In3La2Ru2 (P-1); DFT (r2SCAN); interband ε2 (3 eV) 16; interband ε2 (5 eV) 8.8
O6PbTi2 (C2/m); r2SCAN shifted to the HSE06 gap; refractive index at long wavelengths 2.39; electronic permittivity 5.72; refractive index at 589 nm 2.56; birefringence at long wavelengths 0.135; birefringence at 589 nm 0.167; onset of direct absorption at 1 per μm 2.68 eV